DFT-r2SCAN predicts that parakeldyshite (Na2ZrSi2O7) (P-1) has an elastic constant (C24) of 1.9 GPa, an elastic constant (C25) of 7.5 GPa, an elastic constant (C26) of 9.6 GPa, an elastic constant (C34) of -13.7 GPa, an elastic constant (C35) of 14.0 GPa and an elastic constant (C36) of 12.8 GPa.

DFT-r2SCAN gives Ni2PtSn6 (P-31m, #162) a mean Bader charge (Ni) of -0.62 e, a mean Bader charge (Pt) of -1.17 e and a mean Bader charge (Sn) of 0.40 e.

GW (G0W0 from r²SCAN) gives Ta2Co2AlSb (I-42d, #122) a calculated band gap of 1.22 eV.

DFT-r2SCAN gives Hf6TaSn (Pm-3, #200) a plasma frequency of 3.25 eV, a rms Fermi velocity of 2.78 ×10⁵ m/s and a resistivity times mean free path of 13.9 ×10⁻¹⁶ Ω m².

DFT-r2SCAN gives Ta2Nb3Mo2 (C2/m, #12) an elastic constant (C44) of 60.8 GPa, an elastic constant (C55) of 57.1 GPa, an elastic constant (C66) of 76.6 GPa, an elastic constant (C15) of -18.9 GPa, an elastic constant (C25) of -9.0 GPa and an elastic constant (C35) of 22.5 GPa.

DFT-r2SCAN gives Ra2EuTeO6 (Fm-3m, #225) an interband ε2 (0.5 eV) of 9.2, an interband ε2 (0.75 eV) of 6.7, an interband ε2 (1 eV) of 2.7, an interband ε2 (1.25 eV) of 0.38, an interband ε2 (1.5 eV) of 0.03 and an interband ε2 (2 eV) of 0.00.

DFT-r2SCAN predicts that SrPdCuSi2 (I-4m2, #119) has a resistivity times mean free path along worst axis of 13.2 ×10⁻¹⁶ Ω m².

DFT-r2SCAN predicts that LaPt2GaGe (P4/nmm) has an electrons per atom (filled shells, Ge 4p) of 2.8 and a band centre from the Fermi level (filled shells, Ge 4p) of -3.89 eV.

r²SCAN+U predicts that Ca3Y9Al18CrSiO48 (P1, #1) has a calculated least direct gap of 0.83 eV.

r²SCAN+rVV10 predicts that GaPSe3S (P1, #1) has a field gradient Vzz (Ga) of 2.54 ×10²¹ V/m², a field gradient's asymmetry (Ga) of 0.39, a quadrupole coupling size (Ga) of 10.5 MHz, a highest NQR line (Ga) of 5.39 MHz, a field gradient Vzz (P) of 0.29 ×10²¹ V/m² and a field gradient's asymmetry (P) of 0.83.

r²SCAN+rVV10 gives U(C2O4)2·2H2O (C2/c, #15) a hole mass (at 3° from c) of 20 m_e.

DFT-r2SCAN gives Y2Ni3IrGa4 (P-4m2, #115) a states at Fermi level with spin-orbit coupling of 0.60 per eV per atom.

r²SCAN+rVV10 predicts that MnNb2Te6 (C2/m, #12) has a mean Bader basin volume (Mn) of 12.2 Å³, a mean Bader basin volume (Nb) of 15.6 Å³ and a mean Bader basin volume (Te) of 32.8 Å³.

DFT-r2SCAN gives La2Pt3 (Cmce) a mean interband ε2 from 800 to 2500 nm of 38.

r²SCAN+rVV10 gives K2Cu2PdBr6 (C2/m, #12) a distance to the next valence band of 0.02 eV.

DFT-r2SCAN predicts that BaCoIn6 (P4/mmm, #123) has an electrons per atom (filled shells, Ba 5p) of 5.9, a band centre from the Fermi level (filled shells, Ba 5p) of -14.10 eV, an electrons per atom (filled shells, Co 3d) of 7.7, a band centre from the Fermi level (filled shells, Co 3d) of -2.30 eV, an electrons per atom (filled shells, In 5s) of 1.1 and a band centre from the Fermi level (filled shells, In 5s) of -5.86 eV.

DFT-r2SCAN predicts that YPdPtAg (Pmmm) has a states at the Fermi level per eV per atom of its element (Y 4d) of 0.13, a states at the Fermi level per eV per atom of its element (Pd 4d) of 0.094, a states at the Fermi level per eV per atom of its element (Pt 5d) of 0.091 and a states at the Fermi level per eV per atom of its element (Ag 4d) of 0.033.

DFT-r2SCAN predicts that La4RhPt (P2_1/m, #11) has an interband ε2 (0.5 eV) of 85, an interband ε2 (0.75 eV) of 57, an interband ε2 (1 eV) of 38, an interband ε2 (1.25 eV) of 31, an interband ε2 (1.5 eV) of 23 and an interband ε2 (2 eV) of 14.

DFT-r2SCAN gives K2TiHF7 (P2_1/m, #11) a field gradient Vzz (Ti) of 1.69 ×10²¹ V/m², a field gradient's asymmetry (Ti) of 0.14, a quadrupole coupling size (Ti) of 10.1 MHz, a highest NQR line (Ti) of 2.16 MHz, a field gradient Vzz (H) of 3.16 ×10²¹ V/m² and a field gradient's asymmetry (H) of 0.01.

DFT-r2SCAN gives In2GeS4 (Pnma, #62) an electron density of states mass of 0.30 m_e, an effective density of conduction states at 300 K of 4.1e+18 per cm³, a distance to the next conduction band of 0.46 eV, a hole mass of 0.90 m_e, a hole density of states mass of 0.96 m_e and an effective density of valence states at 300 K of 2.3e+19 per cm³.

DFT-r2SCAN predicts that SrPtAuIn (R3m, #160) has a resistivity times mean free path along worst axis of 30.9 ×10⁻¹⁶ Ω m².

DFT-r2SCAN gives Ba2CoPdN (P4/mmm, #123) an electrons per atom (filled shells, N 2p) of 4.5 and a band centre from the Fermi level (filled shells, N 2p) of -3.50 eV.

DFT-r2SCAN predicts that Co3IrAl4 (P4/mmm, #123) has a magnetic moment of 0.04 μB/atom.

DFT-r2SCAN predicts that SrFePu2N4 (Cmcm) has a nearest neighbours (Fe–N) of 1.94 Å, a nearest neighbours (Pu–N) of 2.31 Å and a nearest neighbours (Sr–N) of 2.74 Å.

DFT-r2SCAN gives Sc6GeSb2Se3 (C2/m) an absorption of a small sphere in water (400 to 700 nm) of 15 μm²/μm³ and an absorption of a small sphere in water (700 to 1350 nm) of 7.6 μm²/μm³.

r²SCAN+rVV10 gives Tl3Sc3PaS8 (R-3m, #166) a hole mass (in the ab plane) of 19 m_e and a hole mass (along c) of 14 m_e.

DFT-r2SCAN predicts that CaRhN (P4/mmm, #123) has an elastic constant (C11) of 110 GPa, an elastic constant (C12) of 75.3 GPa, an elastic constant (C13) of 54.7 GPa, an elastic constant (C33) of 634 GPa, an elastic constant (C44) of 34.3 GPa and an elastic constant (C66) of 64.5 GPa.

DFT-r2SCAN predicts that NbVGaC (P-3m1, #164) has an electrons per atom (filled shells, Ga 4p) of 2.2, a band centre from the Fermi level (filled shells, Ga 4p) of -3.17 eV, an electrons per atom (filled shells, C 2p) of 3.2 and a band centre from the Fermi level (filled shells, C 2p) of -4.69 eV.

DFT-r2SCAN predicts that CaNiZnGe2 (I-4m2, #119) has a wavelength (dip in reflectance) of 640 nm and a reflectance (dip in reflectance) of 36 %.

DFT-r2SCAN gives MgRhCu4 (F-43m, #216) a volume of 12.9 Å³/atom.

DFT-r2SCAN gives Zr13Ti2 (P-1, #2) a plasma frequency of 3.05 eV, a rms Fermi velocity of 3.02 ×10⁵ m/s, a resistivity times mean free path of 17.2 ×10⁻¹⁶ Ω m², a lowest plasma frequency of 2.88 eV, a highest plasma frequency of 3.28 eV and a resistivity times mean free path along best axis of 14.8 ×10⁻¹⁶ Ω m².

DFT-r2SCAN predicts that Er2Cu2In (P4/mbm, #127) has a wavelength (dip in reflectance) of 510 nm and a reflectance (dip in reflectance) of 42 %.